{"formula": "gas-phase dissociative ionization e⁻ + ZnMe(OAc) → ZnMe + OAc⁺ (rearranged) + 2 e⁻", "xc": "ωB97M-V//ωB97X-D3(BJ)", "remark": "not checked against measurements", "thermochemical reaction threshold ΔE(0 K) [eV]": 12.22}
{"formula": "ZnF₂ (110) surface", "case": "reaction ZnBr2* → Zn vacancy + ZnBr2(g) at a top Zn atom (originally bonded to 5 F), surface area of 1.65 nm² per cell", "xc": "HSE06-D3(BJ)//r²SCAN+rVV10", "remark": "not checked against measurements", "energy to desorb the etch product [eV]": 2.75}
{"formula": "gas-phase dissociative electron attachment e⁻ + GaMe3(C2H4) → GaMe3⁻ + C2H4", "xc": "PBE0-D3(BJ)//ωB97X-D3(BJ)", "remark": "not checked against measurements", "thermochemical reaction threshold ΔE(0 K) [eV]": 0.35}
{"formula": "hydroxylated α-cristobalite SiO₂(101) with 4.9 single silanols per nm²", "case": "etch step (*NH)3SiF + HF(g) → (*NH)2SiF2 + *NH2 (HF breaking the Si-N back bond; NH in place of three of the site's O neighbours), surface area of 1.63 nm² per cell", "xc": "transition-state theory on ωB97M-V//r²SCAN+rVV10 with a CCSD(T) cluster correction", "remark": "r2SCAN+rVV10 missed its lab check on barriers", "lg(r/s⁻¹) per free surface site at 25 °C, starting from the gas at a pressure of 1 Torr": -8.8, "lg(r/s⁻¹) per free surface site at 250 °C, starting from the gas at a pressure of 1 Torr": -4.1, "lg(r/s⁻¹) per free surface site at 600 °C, starting from the gas at a pressure of 1 Torr": -1.6, "log10 of the first-order rate constant in s⁻¹ for reaction of the adsorbed reactant at 25 °C": -8.5, "log10 of the first-order rate constant in s⁻¹ for reaction of the adsorbed reactant at 250 °C": 0.3, "log10 of the first-order rate constant in s⁻¹ for reaction of the adsorbed reactant at 600 °C": 4.9}
{"formula": "amorphous In-Ga-Zn oxide (In:Ga:Zn = 2:1:2)", "case": "In atom (neighbours O at 2.06, 2.06, 2.20, 2.23 and 2.28 Å; nearest metal Zn at 2.98 Å; 7.25 Å from the defect) at an O vacancy holding one H (charge 0; as H on metal; the missing O was bonded to 2 In and 2 Zn; nearest metals Zn at 1.9 Å, In at 2.1 Å, In at 2.3 Å, Zn at 2.4 Å and Ga at 2.7 Å)", "xc": "HSE06 on r²SCAN geometries", "remark": "a learned potential made the glass; it may ionize in a larger cell; this form is never the stable one in HSE06", "s-projected atomic spin population (PAW sphere) [electrons]": 0.003, "atomic p spin population (PAW sphere) [electrons]": 0.001, "atomic d spin population ρ_d within the PAW radius [electrons]": 0.000}
{"formula": "bare (111)-oriented copper surface", "case": "ordered monolayer of the phosphonic acid C8H19O3P (R-PO(OH)2 → RPO3H* + ½ H2, R = octyl), coverage 4.55 molecules nm⁻², 1 per surface cell", "xc": "rev-vdW-DF2", "number of gauche defects in the chains [per cell]": 0, "⟨N_bonds⟩ (molecule–surface) [per molecule]": 3, "average length of the bonds between the molecule's oxygen and surface copper [Å]": 2.19}
{"formula": "Cu₂O(100) with 5.6 bridging OH/nm² (model of native copper oxide)", "case": "MoCl5 adsorbed on a full inhibitor layer of bis(dimethylamino)dimethylsilane (bound by SiMe2(NMe2)2 + H* → SiC4H12N* + C2H7N; 1.4 per nm²), less one molecule per cell,, A = 1.43 nm² per cell", "xc": "r²SCAN+rVV10", "remark": "not checked against measurements", "adsorption energy for molecular (undissociated) adsorption, negative if favorable [eV]": -2.98}
{"formula": "hydroxylated m-HfO₂(1̄11) with terminal and bridging OH coverages of 2.3 and 2.3 nm⁻²", "case": "Hf atom (in C9H24HfN3; bonded to 3 N, and to 2 O of the surface) of the adsorbed product of the step O-H* + Hf(NEtMe)4 → O-Hf(NEtMe)3* + HNEtMe, 0.76 nm⁻² coverage", "xc": "HSE06 ΔSCF on r²SCAN+rVV10 geometries", "remark": "not checked against measurements; the product may have lower forms; less sure for a transition metal in a compound", "ΔBE(Hf 4f7/2) vs. Hf bonded to 4 N in Hf(NEtMe)4(g) [eV]": 0.50}
{"formula": "a-InGaZnO₄ cooled at a rate of 3 × 10¹² K/s", "case": "O atom (bonded to 1 In and 2 Ga at 1.81 to 2.15 Å), defect-free quenched configuration #5", "xc": "HSE06 on r²SCAN geometries", "remark": "such values missed their lab check; a learned potential made the glass", "¹⁷O C_Q [MHz]": 5.39}
{"formula": "Sc(SH)₃ → Sc(SH)₂ + SH (gas phase)", "xc": "PBE0-D3(BJ)//ωB97X-D3(BJ)", "remark": "not checked against measurements", "BDE(0 K) [eV]": 3.91}
{"formula": "an O vacancy in amorphous Ga-Zn oxide (Ga:Zn = 1:1)", "case": "162-atom sample no. 3", "xc": "DD-PBE0", "remark": "a learned potential made the glass; not checked against measurements", "energy separation E_C − E_T for the +2/0 transition between the lowest-energy sites of the two charge states [eV]": 0.69}
{"formula": "Ti(NH₂)F₃* → TiF₃* + NH₂* on N/Ti-terminated TiN(100)", "xc": "RPBE//rev-vdW-DF2", "remark": "this method puts whole depositions too far uphill", "reaction energy for separately adsorbed reactants and products [eV]": 1.55}